{"compound": "InTiS₂", "space_group": "R-3m, no. 166", "method": "r2SCAN+rVV10, for the best-conducting or the mean polarisation", "energy of the lowest plasmon for the best-conducting or the mean polarisation [eV]": 7.84}
{"compound": "BaPtAl", "space_group": "P213", "method": "r2SCAN, for the best-conducting or the mean polarisation", "energy of the lowest plasmon for the best-conducting or the mean polarisation [eV]": 10.12}
{"compound": "Ti₂O₃F", "space_group": "P4/mmm, no. 123", "system": "wavelength: 633, thickness: 10", "method": "PBEsol, for the best-conducting or the mean polarisation", "energy of the lowest plasmon for the best-conducting or the mean polarisation [eV]": 2.04}
{"compound": "Lu₂PdPt", "space_group": "Fm-3m, no. 225", "method": "r2SCAN, for the best-conducting or the mean polarisation", "energy of the lowest plasmon for the best-conducting or the mean polarisation [eV]": 11.48}
{"compound": "YNiPb", "space_group": "Pnma, no. 62", "method": "r2SCAN, for the best-conducting or the mean polarisation", "energy of the lowest plasmon for the best-conducting or the mean polarisation [eV]": 13.95}
{"compound": "ThAl₂C₂", "space_group": "P-3m1, no. 164", "method": "r2SCAN, for the best-conducting or the mean polarisation", "energy of the lowest plasmon for the best-conducting or the mean polarisation [eV]": 1.77}
{"compound": "Ta₂N₃", "space_group": "P-4m2, no. 115", "system": "wavelength: 633, thickness: 10", "method": "PBEsol, for the best-conducting or the mean polarisation", "energy of the lowest plasmon for the best-conducting or the mean polarisation [eV]": 1.21, "photon energy at which transitions between bands give an ε2 of 1 for the best-conducting or the mean polarisation [eV]": 1.23}
{"compound": "LiMgCd", "space_group": "Pnma, no. 62", "method": "r2SCAN, for the best-conducting or the mean polarisation", "energy of the lowest plasmon for the best-conducting or the mean polarisation [eV]": 8.89}
{"compound": "SrZnH", "space_group": "Pnma, no. 62", "method": "r2SCAN+rVV10, for the best-conducting or the mean polarisation", "remark": "above a zero of ε1 at 2.43 eV that is too damped to count", "energy of the lowest plasmon for the best-conducting or the mean polarisation [eV]": 9.20}
{"compound": "AuZnAl", "space_group": "F-43m, no. 216", "method": "r2SCAN, for the best-conducting or the mean polarisation", "energy of the lowest plasmon for the best-conducting or the mean polarisation [eV]": 3.03}
{"compound": "BaPtSi", "space_group": "P6₃/mmc, no. 194", "method": "r2SCAN, for the best-conducting or the mean polarisation", "energy of the lowest plasmon for the best-conducting or the mean polarisation [eV]": 11.56}
{"compound": "Zr₃NiO", "space_group": "Cmcm, no. 63", "method": "r2SCAN, for the best-conducting or the mean polarisation", "energy of the lowest plasmon for the best-conducting or the mean polarisation [eV]": 15.37}
{"compound": "Y3Pd2Pt4In3", "space_group": "C2/m", "system": "wavelength: 633, thickness: 10", "method": "PBEsol, for the best-conducting or the mean polarisation", "remark": "above a zero of ε1 at 2.49 eV that is too damped to count", "energy of the lowest plasmon for the best-conducting or the mean polarisation [eV]": 12.13}
{"compound": "MgZnGa", "space_group": "P6₃mc, no. 186", "method": "r2SCAN, for the best-conducting or the mean polarisation", "remark": "above a zero of ε1 at 3.03 eV that is too damped to count", "energy of the lowest plasmon for the best-conducting or the mean polarisation [eV]": 13.06}
{"compound": "Mg₂PtCd", "space_group": "Fm-3m, no. 225", "method": "r2SCAN, for the best-conducting or the mean polarisation", "energy of the lowest plasmon for the best-conducting or the mean polarisation [eV]": 13.15}
{"compound": "Li₂Tl₂In", "space_group": "I4/mmm, no. 139", "method": "r2SCAN, for the best-conducting or the mean polarisation", "energy of the lowest plasmon for the best-conducting or the mean polarisation [eV]": 10.48}
{"compound": "ScAl₂", "space_group": "P6₃/mmc, no. 194", "method": "r2SCAN, for the best-conducting or the mean polarisation", "energy of the lowest plasmon for the best-conducting or the mean polarisation [eV]": 15.17}
{"compound": "CaLuSe2", "space_group": "I41/amd", "method": "r2SCAN, for the best-conducting or the mean polarisation", "energy of the lowest plasmon for the best-conducting or the mean polarisation [eV]": 1.92}
{"compound": "Li5Pt2", "space_group": "P4/mbm", "system": "wavelength: 633, thickness: 10", "method": "r2SCAN+rVV10, for the best-conducting or the mean polarisation", "energy of the lowest plasmon for the best-conducting or the mean polarisation [eV]": 7.42, "photon energy at which transitions between bands give an ε2 of 1 for the best-conducting or the mean polarisation [eV]": 0.73}
{"compound": "Y₃Cu₄Ge₄", "space_group": "Immm, no. 71", "system": "wavelength: 300, thickness: 10", "method": "PBEsol, for the best-conducting or the mean polarisation", "energy of the lowest plasmon for the best-conducting or the mean polarisation [eV]": 15.23}
{"compound": "Li₅Sn", "space_group": "P6/mmm, no. 191", "method": "r2SCAN, for the best-conducting or the mean polarisation", "remark": "above a zero of ε1 at 1.81 eV that is too damped to count", "energy of the lowest plasmon for the best-conducting or the mean polarisation [eV]": 10.92}
{"compound": "Ti2Ni2In", "space_group": "P4/mbm", "method": "r2SCAN+rVV10, for the best-conducting or the mean polarisation", "energy of the lowest plasmon for the best-conducting or the mean polarisation [eV]": 14.51}
{"compound": "MoPtAl", "space_group": "F-43m, no. 216", "method": "r2SCAN, for the best-conducting or the mean polarisation", "energy of the lowest plasmon for the best-conducting or the mean polarisation [eV]": 15.98}
{"compound": "Sc₂Mo₃Ge₄", "space_group": "Pnma, no. 62", "method": "r2SCAN, for the best-conducting or the mean polarisation", "remark": "above a zero of ε1 at 0.15 eV that is too damped to count", "energy of the lowest plasmon for the best-conducting or the mean polarisation [eV]": 19.55}
{"compound": "Na₃RhSi", "space_group": "P4/mmm, no. 123", "method": "r2SCAN, for the best-conducting or the mean polarisation", "energy of the lowest plasmon for the best-conducting or the mean polarisation [eV]": 6.63}
{"compound": "BaPt", "space_group": "P6₃/mmc, no. 194", "system": "wavelength: 1064, thickness: 10", "method": "PBEsol, for the best-conducting or the mean polarisation", "remark": "above a zero of ε1 at 0.21 eV that is too damped to count", "energy of the lowest plasmon for the best-conducting or the mean polarisation [eV]": 7.79}
{"compound": "TaNbW", "space_group": "I4mm, no. 107", "method": "r2SCAN, for the best-conducting or the mean polarisation", "energy of the lowest plasmon for the best-conducting or the mean polarisation [eV]": 14.53}
{"compound": "SrMg2Cd2", "space_group": "I4/mmm", "method": "r2SCAN+rVV10, for the best-conducting or the mean polarisation", "energy of the lowest plasmon for the best-conducting or the mean polarisation [eV]": 8.74}
{"compound": "Sr₃CaPd", "space_group": "Pm-3m, no. 221", "method": "r2SCAN, for the best-conducting or the mean polarisation", "energy of the lowest plasmon for the best-conducting or the mean polarisation [eV]": 5.52}
{"compound": "Y2MgTe2", "space_group": "P4/nmm", "system": "wavelength: 633, thickness: 10", "method": "PBEsol, for the best-conducting or the mean polarisation", "energy of the lowest plasmon for the best-conducting or the mean polarisation [eV]": 15.38}
{"compound": "PtBeSi", "space_group": "F-43m, no. 216", "method": "r2SCAN, for the best-conducting or the mean polarisation", "remark": "above a zero of ε1 at 3.32 eV that is too damped to count", "energy of the lowest plasmon for the best-conducting or the mean polarisation [eV]": 18.82}
{"compound": "Nb₂PTe₂", "space_group": "R-3m, no. 166", "system": "wavelength: 633, thickness: 10", "method": "r2SCAN+rVV10, for the best-conducting or the mean polarisation", "energy of the lowest plasmon for the best-conducting or the mean polarisation [eV]": 19.58}